Simulation summary

Formula & Space group & Case & Theory & Result \\
\hline
Ti₅Al₂CN₂ & R3̄m & neutral N-on-C antisite defect (N_C), 40-atom simulation cell & DFT-PBEsol & D(E) averaged from about 0.4 eV below to about 0.4 eV above EF 0.436 states/eV per atom \\
CaZn₂Si₂ & I4/mmm & (100) facet, 8.3 Å thin film & DFT-PBEsol & surface formation energy 0.96 J m-2 \\
PdNi2Ge2 & P1 & In substituting for Pd (12-fold site), 1 in 6 & WC & D(E) averaged from about 0.4 eV below to about 0.4 eV above EF 0.455 states/eV per atom \\
SrAuBi & F4̄3m & (110) facet, 5.0 Å thin film & DFT-PBEsol & theoretical energy band gap 0.18 eV \\